Simulation summary

Fe at the Si position in zircon-type hafnium silicate was studied in r2SCAN, where its m_loc(Fe), q = +2, PAW-sphere projection equals 1.33 μB, its m_loc(Fe), q = +1, PAW-sphere projection equals 2.32 μB, its m_loc(Fe), q = 0, PAW-sphere projection equals 3.14 μB, its m_loc(Fe), q = -1, PAW-sphere projection equals 3.98 μB, its m_loc(Fe), q = -2, PAW-sphere projection equals 3.47 μB and its m_loc(Fe), q = -3, PAW-sphere projection equals 2.88 μB.